Computed values

Crystal	Space group	Case	Theory	Result
In₂NiIr₂CrTi₂	P-4m2	-	PBEsol	enthalpy of formation -0.4 eV per atom
MnCr₄AgSe₈	F-43m	-2.4% (001) biaxial strain	PBEsol	magnetic moment per atom 1.1 Bohr magnetons per atom